[HSE06+D3] CaSc2Se4 (space group R-3m): computed energy gap = 2.0 eV
[r2SCAN+rVV10] BaIn2Te4 (space group Cccm), (1 3 1)-oriented surface: surface energy = 0.4 J/m²